## interstitial H near the interface of SiO2 on Si(110), 3.0 Å into the amorphous SiO2 from interface 2, bonded to 1 O at charge +1, bonded to 1 Si at charge -1
DFT-HSE06 results
remark: one site in one model; shallow levels aren't counted
defect charge stable across the Si bandgap: 1 e